Calculated properties

* reaction Ir(CH3NC(CH2)NCH3)(CO)2* → Ir(CO)2* + CH3NC(CH2)NCH3* on Si-terminated IrSi(011) (axes b < a < c): optB88-vdW//rev-vdW-DF2 (remark: this method puts whole depositions too far uphill) reaction energy (each species adsorbed separately) -0.37 eV
* reaction chain-C6* → 2 CCC* on Si-terminated C54-TiSi2(111), chain-C6: a chain of bare carbon atoms: rev-vdW-DF2 (remark: not checked against measurements; the surface itself rearranges) reaction energy (each species adsorbed separately) 0.02 eV
* SiCl$_3$I* → SiCl$_3$* + I* on the Si-terminated (10$\bar{1}$1) surface of hexagonal MoSi$_2$: rev-vdW-DF2 (remark: not checked against measurements; the surface itself rearranges) reaction energy (each species adsorbed separately) -1.09 eV
* bare (110) face of molybdenum, reaction SiH3(NiPr2) → SiH2(NiPr2)* + H* (SiH3(NiPr2) = (diisopropylamino)silane) at a full inhibitor layer of (dimethylamino)trimethylsilane (bound by SiMe3(NMe2) → SiC5H14N* + ½ H2; 2.0 per nm²), simulation cell cross-section 1.54 nm²: optB88-vdW//r²SCAN+rVV10 (remark: not checked against measurements; other bonds change too; the inhibitors move aside, over an unknown barrier) reaction energy (from the separated reactants to the adsorbed products) -2.58 eV
* decomposition of chemisorbed or physisorbed CH$_3$N(CH$_3$)CH$_2$CHN(CH$_3$)CH$_3$ to surface-bound CH$_3$N(CH$_3$)CH$_2$CHN(CH$_2$)CH$_3$ and H on Al/Co-terminated CoAl(110): optB88-vdW//rev-vdW-DF2 (remark: not checked against measurements) reaction energy (each species adsorbed separately) -0.48 eV
* bare (110) face of tungsten, reaction CoCp(CO)2 → C7H4CoO2* + H* (by C-H scission; CoCp(CO)2 = dicarbonyl(cyclopentadienyl)cobalt), simulation cell cross-section 1.13 nm²: RPBE//r²SCAN+rVV10 (remark: not checked against measurements) reaction energy (from the separated reactants to the adsorbed products) -2.33 eV
* the reaction CoCl* → Co* + Cl* on Si-terminated CoSi2(111) precovered with 2.7 Co per nm², 1.12 nm² cell: rev-vdW-DF2 (remark: this method puts whole depositions too far uphill; the program warned about an electronic state) reaction energy (each species adsorbed separately) 0.07 eV
* amorphous MoO$_3$, OH coverage 4.1 nm⁻² (native MoOx model), reaction O-H* + Ru(tmm)(CO)3 → O-Ru(CO)3(tmm·H)* (Ru(tmm)(CO)3 = tricarbonyl(trimethylenemethane)ruthenium) at a full inhibitor layer of (dimethylamino)trimethylsilane (bound by SiMe3(NMe2) + H* → SiC3H9* + C2H7N; 2.7 per nm²), less one molecule per cell,, simulation cell cross-section 1.46 nm²: rev-vdW-DF2//r²SCAN+rVV10 (remark: not checked against measurements; one patch of a glass that a learned potential made) reaction energy (from the separated reactants to the adsorbed products) -0.78 eV
* Al(CH$_3$CH(CH$_2$)CH$_3$)2Cl* → Al(CH$_3$CH(CH$_2$)CH$_3$)2* + Cl* on the Al/Ir-terminated IrAl(110) surface: RPBE//rev-vdW-DF2 (remark: this method puts whole depositions too far uphill; an adsorbate has partly split) reaction energy (each species adsorbed separately) 0.03 eV
* bare (0001) face of ruthenium, reaction WF6 → WF5* + F*, simulation cell cross-section 1.01 nm²: optB88-vdW//r²SCAN+rVV10 (remark: not checked against measurements) reaction energy (from the separated reactants to the adsorbed products, with the surface annealed) -1.00 eV
* reaction Rh(acac)(CO)2* → Rh(CH3C(O)CHC(CH2)O)(CO)2* + H* on Si-terminated MnP-type RhSi(011) (axes b < a < c), acac: acetylacetonate: rev-vdW-DF2 (remark: this method puts whole depositions too far uphill) reaction energy (each species adsorbed separately) -0.12 eV
* hydroxylated ($\bar{1}$11) surface of monoclinic HfO$_2$ with terminal and bridging OH coverages of 2.3 and 2.3 nm⁻², respectively, reaction OH* + aniline → NHPh* + H2O, simulation cell cross-section 1.31 nm²: optB88-vdW//r²SCAN+rVV10 (remark: not checked against measurements) reaction energy (from the separated reactants to the adsorbed products) -0.90 eV, reaction energy (from the separated reactants to the separated products) 0.17 eV, desorption energy of the gaseous product 1.07 eV